Computed values

TiN (space group Fm-3m), interstitial Pt (Pt_i) diffusion / r²SCAN (remark: not checked against measurements) / migration barrier (in all three dimensions): 0.57 eV / solution energy at the highest saddle (against bulk Pt): 11.63 eV / energy of the true interstitial above the lowest form, where it takes a host atom's site: 0.24 eV / migration barrier as a true interstitial, never resting on a host atom's site: 0.33 eV